Calculated properties

Task: estimate the ωB97M-V//ωB97X-D3(BJ) result for the reactant complex of the gas-phase reaction MoH2Cp2 + Si(OH)(CH3)(OSiH3)2 → MoH(OSi(CH3)(OSiH3)2)Cp2 + H2 (singlet; second reactant: a molecular model of a silanol beside a methyl; surface modeled: a low-k organosilicate) (remark: not checked against measurements).
Answer: H$_{rel}$ (298 K, separated reactants as zero) -50.1 kJ mol⁻¹

Task: estimate the B3LYP-D4/C-PCM result for the intermediate in the aqueous cleavage of the Ge-Si bond of Ge(SiH3)3-SiH3 (a cluster model of SiGe) by F⁻ with NH4⁺ (3 further explicit waters, etchant at 1 mol/L, its parts already together, direct path with no adduct; at this point: with the bond broken and a new group on the center).
Answer: r(Ge–Si_leaving) 4.249 angstrom

Task: estimate the PBEsol ΔSCF on r2SCAN+rVV10 geometries result for an Ir atom (bonded to 5 C, and to 3 Ir of the surface) of intact adsorbed (1,5-cyclooctadiene)(ethylcyclopentadienyl)iridium on clean Ir(111) surface (0.63 nm⁻² coverage) (remark: not checked against measurements; partly dissociated, with a bond stretched by over 18%; less sure for a transition metal in a compound).
Answer: core-level Ir 4f7/2 binding-energy shift (relative to Ir bonded to 9 C in gaseous Ir(EtCp)(cod), after adding the adsorbate-free surface's work function) -0.07 eV

Q: What does r2SCAN+rVV10 with HSE06 band edges give for $\mathrm{Ti_{i}}$ in cubic ordered AlSb$_{0.75}$As$_{0.25}$ in P$\bar{4}$3m, No. 215 (atomically ordered alloy, each species in equilibrium with its pure elemental phase) (remark: a lower state may be missing; not checked against measurements)?
A: The defect formation enthalpy with the Fermi energy at midgap is 0.52 eV and the equilibrium charge state for a mid-gap Fermi level is 1 e.

Task: estimate the r2SCAN with a full core hole result for an O atom (neighbours Ga at 1.82 Å (which has 4 O), In at 2.11 Å (6 O), In at 2.22 Å (6 O)) in amorphous oxide with a metal composition of In:Ga:Zn = 3:2:1 (undefected host, quenched structure no. 7, broadening width 1 eV, energies corrected to reproduce the experimental peak in ZnO) (remark: such values missed their lab check; a learned potential made the glass).
Answer: O K-edge XANES onset energy at σ = 0.25 Mb 531.73 eV, E$_{centroid}$ (O K-edge XAS, 528–548 eV) 538.38 eV, oxygen K-edge absorption peak energy (1st of 3 peaks) 533.3 eV, O K-edge NEXAFS peak energy (2nd peak out of 3) 537.6 eV and hν at O K-edge XAS peak 3 of 3 545.5 eV

Q: What does r2SCAN+rVV10 give for Sn(NMe2)4 adsorbed on bare rutile TiO2(110) (molecularly adsorbed at 0.87 per nm²) (remark: at best metastable, as a reacted form is lower in r2SCAN+rVV10)?
A: The adsorbate net charge from Bader analysis is 0.24 e and the adsorption-induced change in vacuum level, ΔE$_{vac}$ is -1.37 eV.

Q: What does r2SCAN+rVV10 give for a free-standing (110) film of 4 cation layers cut from rutile (P42/mnm) GeO2 (2×1 cell, with 1 × (3 O replaced by 2 N) on each face per 36 Å² cell) (remark: not checked against measurements; rough)?
A: The ΔE(S→T) is 2.2 eV.

Q: What does PBEsol on r2SCAN geometries give for vacancy-mediated Rh diffusion in hexagonal WC in P$\bar{6}$m2, No. 187 (substituting for W, as a complex with a vacant W site) (remark: not checked against measurements)?
A: The solute–vacancy binding energy (positive = attractive) is 0.62 eV.

Q: What does LAK on r2SCAN geometries give for an O atom (bonded to 1 In, 1 Ga and 1 Zn; 3.67 Å from the defect) at an O vacancy with one H 2.3 Å away (charge -1; as H on metal; the missing O was bonded to 2 In and 1 Ga; the metals nearest to the vacant site are Ga at 1.4 Å, In at 1.8 Å, In at 2.2 Å, Ga at 3.3 Å and Zn at 3.5 Å) in amorphous InGaZnO4 (cooled at 3 K/ps) (remark: such values missed their lab check; a learned potential made the glass; metals trap two of the electrons, and in HSE06 such forms are almost never as stable as charge +1)?
A: The nuclear quadrupole coupling constant C_Q of ¹⁷O is 5.35 MHz.

Task: estimate the r2SCAN on HSE06 geometries result for F on O's site next to Ti on Hf's site in HfSiO4 in I41/amd (charge 0, spin 1/2, about Cs symmetry, nucleus: O with 1 Si at 1.63 Å, 1 Ti at 2.11 Å and 1 Hf at 2.25 Å, 2.11 Å from the atom with the most spin, mean of 2 alike).
Answer: atomic spin population (Voronoi partitioning) -0.001 electrons

Q: What does HSE06 ΔSCF on r2SCAN geometries give for an In atom (with a share of the trapped electrons; neighbours O at 2.11 and 2.16 Å; nearest metal Ga at 3.18 Å; 2.97 Å from the defect) at interstitial H (charge -1; as a hydroxyl; nearest metals Ga at 2.3 Å, Zn at 2.4 Å, In at 3.0 Å, Ga at 3.1 Å and In at 3.1 Å) in amorphous oxide with a metal composition of In:Ga:Zn = 1:1:2 (remark: not checked against measurements; a learned potential made the glass; it may ionize in a larger cell; metals trap two of the electrons, and in HSE06 such forms are almost never as stable as charge +1; without the cell's charged background, about 0.2 eV higher per unit of positive charge)?
A: The indium 3d core-level binding energy minus its mean value in the film without defects is -0.88 eV.

Q: What does PBEsol give for the band of the O-H stretch of weakly hydrogen-bonded OH bonded to three La (the lower in wavenumber of 2 such; one mode per cell) at the reacting site after the step O-H* + HfCl4 → O-HfCl3* + HCl on hydroxylated h-La$_2$O$_3$(0001) slab carrying 10.0 OH groups per nm² (lateral cell size 1.2 nm²) (remark: such values missed their lab check in r2SCAN+rVV10; one of several forms of this termination; the product may have lower forms)?
A: The harmonic vibrational wavenumber ν̃ is 3484 cm⁻¹.

Task: estimate the r2SCAN on HSE06 geometries result for the $\mathrm{Si_{Al}}$–$\mathrm{C_{O}}$ pair in alpha-Al$_2$O$_3$ (charge 0, spin 1/2, about C1 symmetry, nucleus: O with 4 Al at 1.85 to 1.97 Å, 2.74 Å from the atom with the most spin).
Answer: C$_Q$(¹⁷O) 2.20 MHz and atomic spin population (Voronoi partitioning) 0.037 electrons

Q: What does G0W0@ωB97X-D3(BJ)//ωB97X-D3(BJ) give for gaseous MgPhCl (name: chloro(phenyl)magnesium) (remark: not checked against measurements)?
A: The E$_B$ of occupied level 14 (numbered from the HOMO, degenerate levels grouped) is 23.9 eV and the E$_B$ of occupied level 15 (numbered from the HOMO, degenerate levels grouped) is 26.1 eV.

Task: estimate the LAK on r2SCAN geometries result for a Zn atom (bonded to 4 O; 2.44 Å from the defect) at interstitial H (charge +1; as a hydroxyl; nearest metals Zn at 2.3 Å, Zn at 2.4 Å, Zn at 2.4 Å, Zn at 2.6 Å and Ga at 3.6 Å) in amorphous Ga-Zn oxide (Ga:Zn = 1:1) (remark: such values missed their lab check; a learned potential made the glass).
Answer: ⁶⁷Zn quadrupolar coupling constant C_Q 31.8 MHz

Q: What does rev-vdW-DF2 give for AbA BcB CbC BcB CaC-stacked 5-layer WSe$_2$ (bottom-up stacking notation, uppercase anions) (remark: not checked against measurements; sensitive to the choice of valence shells)?
A: The interlayer adhesion energy per interface is 22.79 meV Å⁻².